First-principles data

| compound | functional | remark | EWF [eV] |
|---|---|---|---|
| Nb3Ti in contact with a-HfO2 | DFT (r2SCAN) | a learned potential made the glass; this method failed a lab check: effective work function on HfO₂ | 3.77 |